DFT results

Ca2Cu4Zn3Ga (P-4m2) / DFT (r2SCAN) / ρλ along the worst axis: 18.9 ×10⁻¹⁶ Ω m²
Ba3Al2Si4 (C2/m) / DFT (r2SCAN) / E_f: -0.45 eV atom⁻¹
Ca3Zn3In8 (Immm) / DFT (r2SCAN) / Drude plasma energy ħΩ_p: 4.26 eV / root mean square (RMS) electron velocity on the Fermi surface: 7.15 ×10⁵ m/s / λ × ρ_0: 20.6 ×10⁻¹⁶ Ω m² / minimum plasma frequency: 4.18 eV / largest intraband plasma frequency: 4.33 eV / best-axis ρλ: 19.2 ×10⁻¹⁶ Ω m²
MgRh3Al2 (P4/mmm) / DFT (r2SCAN) / N(E_F): 0.20 per eV per atom
SrEu2(AsO4)2 (R-3m) / DFT (r2SCAN) / μ_0M_s: 0.91 T
YAg5Ga7 (Imm2) / DFT (r2SCAN) / free-carrier plasma energy without interband screening: 4.64 eV / lowest bare plasma energy over all polarisations: 4.57 eV / energy of the lowest-lying plasmon: 12.92 eV / plasmonic FOM (−Re ε/Im ε) at 633 nm: 0.59 / total solar absorptance of an opaque surface: 29 % / T_vis of a 10 nm film: 17 %
Ac2AgUS6 (R3) / hybrid DFT (HSE06) / calculated E_g^dir: 2.35 eV
Fe2Ge3 (Pcca) / DFT (r2SCAN) / mean Bader atomic volume of iron: 11.6 Å3 / mean Bader atomic volume of germanium: 15.6 Å3